PBEsol on HSE06 geometries gives the Al–C complex (Al_Zr–C_O) in monoclinic ZrO2 (charge 0, spin 1/2, on the O site with 3 Zr at a mean 2.09 Å, about C1 symmetry, nucleus: O with 3 Zr at 2.03 to 2.17 Å, 2.98 Å from the atom with the most spin) (remark: this charge is never the stable one) a ¹⁷O isotropic hyperfine coupling constant of -6.53 MHz, a uniaxial hyperfine constant b of the oxygen-17 nucleus (A∥ = a + 2b) of -2.65 MHz, a ¹⁷O quadrupole coupling constant of 0.44 MHz and a local spin population from Voronoi analysis of 0.022 electrons.
DFT (PBEsol) predicts that polar orthorhombic (Pca21) Hf0.75Zr0.25O2 with Mg on 3.12% of the cation sites and compensating vacancies on 1.56% of the O sites (no applied stress, one quasirandom Hf23Zr8MgO63 supercell, single-domain homogeneous reversal, Pbcm-mediated, O crossing from one side of the cation planes to the other) (remark: the same calculation in r2SCAN+rVV10 missed its lab check; real films switch at far lower fields) has an E_c,int from the path's maximum slope, forward direction of 16.7 MV/cm and an intrinsic switching field from the maximum slope of the energy path, backward of 16.9 MV/cm.
LAK on r²SCAN geometries predicts that an O atom (bonded to 4 In at 2.05 to 2.45 Å) in In-Zn-O in the amorphous phase (In:Zn at. ratio 2:1) (melt-quench model no. 3, without defects) (remark: such values missed their lab check; a learned potential made the glass) has an oxygen-17 quadrupolar coupling C_Q of -2.38 MHz.
r²SCAN on HSE06 geometries gives the Au–Se complex (Au_Si–Se_Si) in Si (spin-1/2 center with charge 0, near-Cs symmetry) (remark: sensitive to the k-mesh) a summed spin population Σρ(Au) of 0.19 electrons, a summed spin population Σρ(Se) of 0.01 electrons and a summed spin population Σρ(Si) of 0.80 electrons.
DFT (r2SCAN) gives an O atom (bonded to 4 Zn; 3.86 Å from the defect) at an O vacancy holding one H (charge -1; as H on metal; the missing O was bonded to 1 In and 3 Zn; nearest metals Zn at 1.3 Å, In at 2.0 Å, Zn at 2.1 Å, Zn at 2.3 Å and Zn at 3.1 Å) in In-Zn-O in the amorphous phase (In:Zn at. ratio 1:3) (remark: not checked against measurements; a learned potential made the glass; it may ionize in a larger cell; metals trap two of the electrons, and in HSE06 such forms are almost never as stable as charge +1; without the cell's charged background, about 0.2 eV higher per unit of positive charge; with the core hole its sign may differ) an initial-state oxygen 1s core-electron binding energy minus its mean value in the film without defects of -0.18 eV and a ΔE_B(O 1s, initial state) with respect to the same site in the defect-free cell of -0.08 eV.
DFT (r2SCAN) gives Hf on Ge's site next to N on O's site in α-quartz GeO2 [P3121] (in its lowest form at each charge) (remark: not checked against measurements) a V_rel (q = +1, E_F = VBM) of 11.0 Å3 and a relaxation volume of the defect with charge +1, electron chemical potential at the CBM of 17.7 Å3.
DFT (r2SCAN) predicts that the Fe–Si complex (Fe_Ga–Si_Ga) in GaN (charge 0, C1 symmetry, atom: the defect's Si, with 4 N as neighbours) has a highest local vibrational mode (LVM) frequency with only this atom allowed to move of 572 cm⁻¹, an Einstein wavenumber along the intermediate principal axis (all other atoms fixed) of 528 cm⁻¹ and a lowest principal Einstein frequency of the atom with the rest of the lattice held fixed of 520 cm⁻¹.
r²SCAN+rVV10 predicts that an O atom (bonded to Ru, and to Pt of the surface; one of 3 alike) of intact adsorbed RuO4 on clean (111) surface of platinum (at a coverage of 0.94/nm²) has a r(O-Ru) of 1.79 Å, an adsorbate–substrate bond distance d(O–Pt) of 2.02 Å and a vertical distance above the highest heavy atom of the adsorbate-free surface of 2.1 Å.
DD-PBE0 on HSE06 geometries predicts that the Ti–O complex (Ti_Hf–O_i) in monoclinic HfO2 (charge +1, spin 1/2, about C1 symmetry, nucleus: O with 1 O at 1.36 Å and 3 Hf at 2.17 to 2.75 Å, part of the defect and with the most spin) has a ¹⁷O isotropic hyperfine coupling constant of -41.9 MHz, a uniaxial hyperfine constant b of the oxygen-17 nucleus (A∥ = a + 2b) of -100 MHz and a local spin population from Voronoi analysis of 0.540 electrons.
HSE06 ΔSCF predicts that a C atom (bonded to 4 Si at 1.84 to 1.93 Å; 2.1 Å from the defect's centre; 2.9 Å into the 4H-SiC from the interface) at interstitial H (charge -1; 1.7 Å into the 4H-SiC from the interface) in a stack of SiO2 layer on the 4H-SiC(1-100) surface (remark: atoms' shifts narrowly missed their lab check; one small model of the interface) has a C 1s binding energy shift with respect to the same atom without the defect of -0.65 eV.
r²SCAN+rVV10//rev-vdW-DF2 predicts that the Al(CH3)3* → Al(CH3)2* + CH3* elementary step on rhodium (111) with 1.9 acac ligands per square nanometre (1.57 nm² cell, acac: acetylacetonate) (remark: the same calculation in rev-vdW-DF2 missed its lab check on clean surfaces' barriers; the slab's lower magnetic state isn't used) has an energy of the activated complex relative to the reactant in the gas phase of -2.16 eV.
DFT (PBEsol) predicts that the C–vacancy complex (C_i–V_Ti) in TiSi2 [No. 70] (in a hole beside the vacant site, with a the shortest axis and c the longest) (remark: not checked against measurements) has a ΔE_f relative to the most stable C site (Ti-rich limit set by E_f = 0 for a native defect) of 3.68 eV, a ΔE_f relative to the most stable C site (Si-rich limit set by E_f = 0 for a native defect) of 0.15 eV and a ΔE_f relative to the most stable C site (midpoint chemical potentials) of 1.92 eV.
DFT (r2SCAN) predicts that AlP [No. 216] (stretched along [111], otherwise unconstrained) has a volume change at 1% tensile strain of 0.6 %, a volume change at 2.5% tensile strain of 1.5 %, a volume change at 5% tensile strain of 3.1 %, a volume change at 7.5% tensile strain of 4.8 %, a volume change at 10% tensile strain of 6.7 % and a volume change at 12.5% tensile strain of 8.6 %.
LAK on r²SCAN geometries predicts that a Zn atom (bonded to 4 O; 2.52 Å from the defect) at interstitial H (charge +1; as a hydroxyl; nearest metals Ga at 2.4 Å, Zn at 2.5 Å, Ga at 3.0 Å, Ga at 3.1 Å and Ga at 3.2 Å) in Ga-Zn-O in the amorphous phase (Ga:Zn at. ratio 5:1) (remark: such values missed their lab check; a learned potential made the glass) has a C_Q(⁶⁷Zn) of 22.7 MHz.
DFT (r2SCAN) gives a Zn atom (bonded to 3 O and 1 H; to 4 O without the defect; 1.66 Å from the defect) at an O vacancy holding one H (charge -1; as H on metal; the missing O was bonded to 1 In, 1 Ga and 2 Zn; nearest metals In at 2.0 Å, Zn at 2.0 Å, Zn at 2.1 Å, Ga at 2.2 Å and Zn at 3.4 Å) in non-crystalline In–Ga–Zn oxide with [In]:[Ga]:[Zn] = 1:1:2 (remark: not checked against measurements; a learned potential made the glass; metals trap two of the electrons, and in HSE06 such forms are almost never as stable as charge +1; without the cell's charged background, about 0.2 eV higher per unit of positive charge; with the core hole its sign may differ) an initial-state zinc 1s core-electron binding energy minus its mean value in the film without defects of 0.50 eV and a ΔE_B(Zn 1s, initial state) with respect to the same site in the defect-free cell of 0.31 eV.
r²SCAN+rVV10 gives a Cl atom (bonded to 3 Ta of the surface) of the adsorbed product of the step BCl3 → BCl2* + Cl* on bare Ta(110) (coverage 0.81 per nm²) (remark: the product may have lower forms) a shortest Cl–Ta_surf bond distance of 2.52 Å, a Cl-Ta bond length to surface (max) of 2.73 Å and a vertical distance above the highest heavy atom of the adsorbate-free surface of 1.8 Å.
PBEsol on r²SCAN geometries predicts that Sc migration by the vacancy mechanism in RhAl [Pm-3m] (on Al's site, paired with a vacancy of Al) (remark: not checked against measurements; activation energies built on it missed their lab check) has an E_m (3D) of 2.23 eV and a highest saddle-point energy for solute jumps, relative to the most stable solute–vacancy pair of 2.23 eV.
rev-vdW-DF2 predicts that NO(ads) on HfN(100) with Hf/N termination (remark: this method missed its lab check on binding energies) has a G_ads (harmonic), 10 Pa, 200 °C of -1.73 eV, a G_ads (harmonic), 10 Pa, 300 °C of -1.47 eV and a G_ads (harmonic), 10 Pa, 400 °C of -1.22 eV.
hybrid DFT (HSE06) gives O-site vacancy in 5:1 In:Si amorphous oxide (cation atomic ratio) (O site coordinated to 4 In, mean of 6 sites) (remark: a learned potential made the glass; not checked against measurements; the RPA puts such levels lower in energy; leaves out sites that trap nothing; some of its traps are shallow in r2SCAN, and may ionise in a larger cell) a (0/+2) charge transition level below the CBM of -0.20 eV and a position of the +2/0 charge-state transition below the conduction band bottom, once each charge state has taken any downhill hop of -0.44 eV.
B3LYP-D4/C-PCM with no outer waters gives the water-solvated [Au(C2HO4)(H2O)] complex (linear, singlet, ligand bound by 1 carboxyl O, protonated at carboxyl O; ligand, in any protonation state: oxalate) a distance from the most positive H to its bonded O atom of 0.975 Å, a ZPE correction of 165.0 kJ mol⁻¹ and a coordination number of Au of 2.
transition-state theory on PBEsol with r²SCAN+rVV10's prefactor predicts that a single F adatom on a MoTe2 monolayer (remark: the same calculation in r2SCAN+rVV10 missed its lab check on barriers; only a scale, as the barrier is under 3 kT) has a hop frequency per pathway in the easiest direction at 400 °C of 6.8e+11 s⁻¹.
r²SCAN+rVV10//rev-vdW-DF2 gives SiH3 adsorbed on Ru/Si-terminated CsCl-type RuSi(110) precovered with 7.2 Cl per nm² (0.97 nm² cell) (remark: the same calculation in rev-vdW-DF2 missed its lab check on clean surfaces) a reaction energy of formation from gaseous SiH4 and gaseous H2 of -0.87 eV and a ΔE_ads relative to the clean surface (positive = weaker adsorption) of 0.59 eV.
r²SCAN+rVV10 predicts that a surface Si atom (bonded to 3 O, and to C of the adsorbate; 2.3 Å below the adsorbate-free surface's top heavy atom) beside reacted GaMe3 (split into C2H6ClGa (with Cl from the slab, with no bond to the surface) and CH3 (on Si)) on α-cristobalite SiO2(101) surface with 4.9 Cl atoms per nm² (at a coverage of 0.61/nm²) (remark: other products may be lower) has a shortest Si–O bond length of 1.63 Å, a d_max(Si–O) of 1.64 Å and a Si–C bond length to the adsorbate of 1.83 Å.
RPBE gives ZnO [No. 186] (hexagonal wurtzite, one-dimensional strain perpendicular to (10-10), lateral cell dimensions kept constant) (remark: not checked against measurements) a theoretical strength in uniaxial strain, taken at the first true-stress peak of 17.8 GPa and a critical engineering strain ε_c at peak tensile stress of 13.5 %.
r²SCAN+rVV10 gives the reaction Zn(C2H5)2(g) → ZnC2H5* + C2H5* (dissociative adsorption; ZnC2H5 goes to the In rest atom and C2H5 to the In adatom) at an adatom and the nearest rest atom (bare In and bare In) on clean InN(0001) 2x2, In adatom model (1.30 nm² slab cell) (remark: not checked against measurements; an electron probably moves on adsorption; its electronic state is in doubt; the surface has already gained unpaired spins) an adsorption energy prior to reaction, negative for binding of -1.16 eV.
DFT (r2SCAN) predicts that the Al–N complex (Al_Ge–N_Ge) in Ge (at the measured lattice, charge 0, C3v symmetry, local vibrational mode: the 3rd highest of 4, shared by the defect's N and Al, 2-fold degenerate) has a mode frequency (harmonic) of 325 cm⁻¹, a harmonic vibrational frequency (64-site supercell, single k-point) of 330 cm⁻¹ and a harmonic wavenumber after ¹⁴N → ¹⁵N isotopic substitution at the defect N atom of 324 cm⁻¹.
r²SCAN+rVV10 predicts that V_Se with an added F in the near-interface region of amorphous HfO2 on a WSe2 monolayer (1.6 Å from interface 1, on the WSe2 monolayer side) (remark: one site in one model; includes a wider rearrangement of the stack; its depth differs with its charge; the same calculation in HSE06 missed its lab check) has a trap energy above the valence band of 1L WSe2, -1/-2 transition of 1.07 eV.
DFT (r2SCAN) gives an O atom (bonded to 1 In and 2 Zn; 3.74 Å from the defect) at interstitial H (charge +1; as a hydroxyl; nearest metals Zn at 2.4 Å, Zn at 2.5 Å, Zn at 2.5 Å, Zn at 2.6 Å and In at 2.7 Å) in In-Zn-O in the amorphous phase (In:Zn at. ratio 1:5) (remark: such values missed their lab check; a learned potential made the glass) an oxygen-17 quadrupolar coupling C_Q of 5.16 MHz and an asymmetry η_Q of the quadrupole coupling tensor of 0.68.
DFT (PBEsol) predicts that Ruddlesden-Popper-type Sr5Ti4O13 with barium substituting for 1 of the strontium atoms in 2 formula units (stress-free, space group P1, the ideal Ruddlesden-Popper cell's axes a ≤ b, single domain at 0 K and fixed strain) (remark: the same calculation in r2SCAN+rVV10 missed its lab check; a very soft mode makes the permittivity uncertain along one axis; functionals disagree over twofold along one direction; functionals disagree on whether it's polar; the cell is polar, so this may be a frozen ferroelectric's response) has an orientationally averaged static dielectric constant of 327, a static dielectric tensor component ε_aa of 493, an ε_b(0) of 434 and a c-axis static κ of 52.6.
DD-PBE0 on HSE06 geometries predicts that B on C's site next to P on C's site in 4H-SiC [P63mc] (4H polytype, charge +1, spin 1/2, on the quasi-cubic site of C and the quasi-cubic site of C, about C1 symmetry, nucleus: B with 4 Si at 1.93 to 2.01 Å, part of the defect and with the most spin) has an isotropic ¹¹B hyperfine coupling constant of 11.3 MHz, a ¹¹B anisotropic hyperfine constant b (A∥ = a + 2b) of 21.5 MHz, a C_Q(¹¹B) of 1.89 MHz and a local spin population from Voronoi analysis of 0.306 electrons.
r²SCAN+rVV10 predicts that a shorted capacitor of wurtzite Al0.86B0.14N (0001) between N-ended VN(111) electrodes (8 cation planes thick, ordered alloy with zigzag chains of the rarer cation, rock-salt VN strained to fit the film, single domain, planes counted from the interface that the polarization points away from) (remark: not checked against measurements; an electrode reconstructed; an interface reacted) has a mean cation Bader charge q_Bader in cation plane 7 of 2.37 e and a mean cation Bader charge q_Bader in cation plane 8 of 2.38 e.
DFT (r2SCAN) gives an O atom (bonded to 2 Ga and 1 Zn; 2.80 Å from the defect) at interstitial H (charge +1; as a hydroxyl; nearest metals Ga at 2.3 Å, Zn at 2.4 Å, Zn at 2.4 Å, Ga at 2.7 Å and Zn at 2.7 Å) in amorphous In-Ga-Zn oxide (In:Ga:Zn = 1:3:2) (remark: not checked against measurements; a learned potential made the glass; without the cell's charged background, about 0.2 eV higher per unit of positive charge; with the core hole its sign may differ) an initial-state oxygen 1s core-electron binding energy minus its mean value in the film without defects of 0.04 eV and a ΔE_B(O 1s, initial state) with respect to the same site in the defect-free cell of 0.04 eV.